MACE-MPA-0 (machine-learned potential) predicts that Hf2NbC2N [P3m1, no. 156] (remark: without LO-TO splitting) has a highest zone-center phonon frequency of 592 cm⁻¹.
Stillinger-Weber (force field) gives HgCdSeTe [R3m] (remark: without LO-TO splitting) a highest zone-center phonon frequency of 240 cm⁻¹.